crystal  system  functional  dNN(Sb–As) at q = 0 [Å]  Δr(Sb) from the lattice site, q = 0 [Å]
cubic gallium(III) arsenide  point defect Sb_Ga  r2SCAN  2.64  0.75